Simulation summary

crystal	case	theory	calculated E_gap [eV]	observed
half-Heusler ZnLiP	start: r²SCAN	GW (G₀W₀@r2SCAN)	2.13	band gap 2.04 eV (direct)